Simulation summary

formula	space group	system	method	remark	result
La-doped wurtzite AlN with La on 8.33% of cation sites	-	(0001) film at +2% biaxial strain, one quasi-random Al44La4N48 cell	r²SCAN+rVV10	this method missed its lab check	thickness-mode electromechanical coupling coefficient kt² 10.8 %
a-InGaZnO4 (low density, 5.53 g/cc)	-	H atom (neighbours Ga at 1.55 Å (which has 3 O); nearest O at 2.73 and 2.74 Å) at an O vacancy holding one H (charge 0; as H on metal; the missing O was bonded to 2 In and 1 Ga; nearest metals Ga at 1.7 Å, In at 2.6 Å, Ga at 2.9 Å, Zn at 3.2 Å and Ga at 3.5 Å)	LAK on r²SCAN geometries	not checked against measurements; a learned potential made the glass; it may ionize in a larger cell; this form is never the stable one in HSE06	¹H isotropic hyperfine coupling constant 13.6 MHz; smallest-magnitude principal value of the ¹H hyperfine tensor 12.5 MHz; principal ¹H hyperfine coupling constant of intermediate magnitude 13.3 MHz; strongest principal hyperfine coupling to the hydrogen-1 nucleus 14.9 MHz
complexation equilibrium [Ca(H2O)8]²⁺ + C6H4O2²⁻ ⇌ [Ca(C6H4O2)(H2O)6] + 2 H2O in water	-	ligand, in any protonation state: catecholate	PBE0-D3(BJ)/SMD//B3LYP-D4 with 12 explicit outer waters	the same calculation in ωB97M-V/SMD missed its lab check; the method's mean absolute error on like measurements is 2.2 log units	log10 of the association constant at 25 °C 8.1
amorphous SiO2 with 4.1 OH per 100 Å² of surface	-	reaction O-H* + MoO2Cl2 → O-MoO2Cl* + HCl at a full inhibitor layer of CF3COOH (bound by CF3COOH + OH* → C2O2F3* + H2O; 3.4 per nm²), less one molecule per cell,, 1.45 nm² cell, gas at 10 Pa	transition-state theory on optB88-vdW//r²SCAN+rVV10	not checked against measurements; one patch of a glass that a learned potential made; the slab has a lower form; with estimated vibrations	log10 of the net rate per site in s⁻¹ at 250 °C, ignoring competing reactions -3.7; log10 of the net rate per site in s⁻¹ at 400 °C, ignoring competing reactions -3.1; log10 of the net rate per site in s⁻¹ at 550 °C, ignoring competing reactions -2.7
CHCCCH adsorbed at the (011) face of IrSi with Si termination (axis convention b < a < c)	-	-	optB88-vdW//rev-vdW-DF2	the same calculation in rev-vdW-DF2 missed its lab check on binding energies	Gibbs free energy change on adsorption (harmonic) at 200 °C and 10 Pa -1.39 eV; Gibbs free energy change on adsorption (harmonic) at 300 °C and 10 Pa -1.10 eV; Gibbs free energy change on adsorption (harmonic) at 400 °C and 10 Pa -0.81 eV
gas-phase reaction RhCp(CO)(OH2) → RhCp(OH2) + CO	-	-	a collision-limit estimate on r²SCAN-D4//PBE0-D3(BJ)	not checked against measurements	log₁₀ of the upper-bound high-pressure-limit rate coefficient in s⁻¹ at 200 °C -7.5; log₁₀ of the upper-bound high-pressure-limit rate coefficient in s⁻¹ at 300 °C -2.9; log₁₀ of the upper-bound high-pressure-limit rate coefficient in s⁻¹ at 400 °C 0.3
gas-phase dissociative electron attachment e⁻ + TeEtCl → TeCl⁻ + C2H5	-	-	B2GP-PLYP-D3(BJ)//ωB97X-D3(BJ)	not checked against measurements	thermodynamic threshold energy at 0 K -0.12 eV
Ir on Ni's site in amorphous Ni50Ta50	-	mean over sites	RPBE on r²SCAN geometries	not checked against measurements; a learned potential made the glass; only 2 sites gave a value; sites were chosen for an easy hop of the host's atom	binding energy to a neighboring Ni vacancy (positive = attractive) 0.30 eV; migration barrier into a neighboring Ni vacancy 1.65 eV
Si2 Ti1	Fddd, no. 70	Ti-site Mn	PBEsol on r²SCAN geometries	not checked against measurements	dissolution energy of Mn with elemental bulk Mn and Ti as reference states 1.03 eV
polar Pca2₁ Hf0.5Zr0.5O2 containing Al on 6.25% of cation sites together with compensating O-site vacancies on 1.56% of O sites	-	(001) film at -1% biaxial strain, one quasi-random Hf15Zr15Al2O63 cell, single domain, axis 1 the long one and 3 along the polarization as counted from fluorite	r2SCAN	not checked against measurements	elastic constant C44 70 GPa; elastic constant C55 61 GPa; elastic constant C66 106 GPa
gas-phase reaction AlH(N(CH3)2)2 → AlH2(N(CH3)2) + CH3NCH2	-	-	CCSD(T)//PBE0-D3(BJ)	the same calculation in ωB97M-V missed its lab check	enthalpy of reaction at 298 K 165.8 kJ/mol
amorphous multicomponent oxide with In, Ga and Zn cations in a mole ratio of 2:2:1	-	In atom (bonded to 6 O at 2.07 to 2.49 Å), defect-free, quenched sample 8	HSE06 on r²SCAN geometries	such values missed their lab check, which had only other elements; a learned potential made the glass	¹¹⁵In quadrupolar coupling constant C_Q -299 MHz
bare Pt(111) slab	-	one impact of a neutral 14.3 eV Xe atom, incident at 45° from the normal, on a line that passes 1.61 Å from Pt at the top and 1.20 Å from Pt at the top, slab at 0 K, depths below the host's highest atom, negative above it	r²SCAN molecular dynamics	one trajectory, not a mean	change in potential energy ΔU at t = 90.1 fs 3.35 eV; change in potential energy ΔU at t = 104.3 fs 4.68 eV; change in potential energy ΔU at t = 128.4 fs 3.22 eV; change in potential energy ΔU at t = 186 fs 3.06 eV; change in potential energy ΔU at t = 242.2 fs 3.64 eV; change in potential energy ΔU at t = 279.9 fs 3.02 eV
hydroxyl-terminated α-Al2O3(0001) at a bridging OH coverage of 15.3 nm⁻²	-	C atom (in a molecule with no bond to the surface; bonded to H and 2 O) of intact adsorbed HCOOH, coverage 0.73 per nm²	PBEsol ΔSCF on r²SCAN+rVV10 geometries	not checked against measurements; less sure, as electrons probably drifted into a level that the hole pulls down	ΔE_b(C 1s) relative to the C site with bonds to H and 2 O in an isolated HCOOH molecule -2.15 eV
amorphous multicomponent oxide with In, Ga and Zn cations in a mole ratio of 4:1:1	-	O atom (bonded to 3 In and 1 Zn at 2.08 to 2.21 Å), defect-free, quenched sample 3	HSE06 on r²SCAN geometries	such values missed their lab check; a learned potential made the glass	¹⁷O quadrupole coupling C_Q (eQV_zz/h) 2.58 MHz
chlorinated monoclinic HfO2(-111), with 9.2 Cl per nm²	-	ligand transfer Cl* + Hacac → acac* + HCl, which hands acac to a top Hf atom (originally bonded to 4 O and 3 Cl), 1.31 nm² cell	transition-state theory on r²SCAN+rVV10	this method missed its lab check on barriers; a higher saddle may lie on the way; a lower path may exist; includes the strain of a crowded layer	base-10 logarithm of the forward rate per unoccupied site in s⁻¹, from the gas at 1 Torr, 150 °C -9.2; base-10 logarithm of the forward rate per unoccupied site in s⁻¹, from the gas at 1 Torr, 250 °C -7.4; base-10 logarithm of the forward rate per unoccupied site in s⁻¹, from the gas at 1 Torr, 350 °C -6.2; log10 k (k in s⁻¹) at 150 °C, starting from the adsorbed state -2.8; log10 k (k in s⁻¹) at 250 °C, starting from the adsorbed state 0.1; log10 k (k in s⁻¹) at 350 °C, starting from the adsorbed state 2.0